{"compound": "Sc3In3GaN7", "space_group": "R3m", "method": "PBEsol", "directional harmonic mean hole mass ⟨1/mh*⟩⁻¹ [m₀]": 0.465}
{"compound": "Fe4N", "space_group": "Pm-3m", "measured": "density = 7.21 g/cm³ (roaldite, γ')", "method": "PBEsol", "ρ [g/cm^3]": 7.784}